Rb2Ge4O7 (space group P-3m1) by r2SCAN+SOC → SOC-corrected r2SCAN band gap 3.77 eV
monoclinic C13H9BrOS (space group P21, #4) by r2SCAN+SOC → SOC-corrected r2SCAN band gap 2.29 eV
orthorhombic RbTlPdCl4 (space group Pmmm, #47) by r2SCAN+SOC → SOC-corrected r2SCAN band gap 1.54 eV
orthorhombic Rb2O2 (space group Cmce, #64) by r2SCAN+SOC → SOC-corrected r2SCAN band gap 2.53 eV
rhombohedral BaCdSbI (space group R-3m, #166) by r2SCAN+SOC → SOC-corrected r2SCAN band gap 0.27 eV
monoclinic SrAg2GeSe2S2 (space group C2, #5) by r2SCAN+SOC → SOC-corrected r2SCAN band gap 0.60 eV
matlockite-type BaClF by r2SCAN+SOC → SOC-corrected r2SCAN band gap 5.91 eV
monoclinic Ca2Cd3O5 (space group C2/m, #12) by r2SCAN+SOC → SOC-corrected r2SCAN band gap 1.51 eV